[r²SCAN] In3Ga3P2Sb4 [Cm, #8], Pb replacing In (site 1 of 3), 1/9 substitution: energy of substitution = 0.97 eV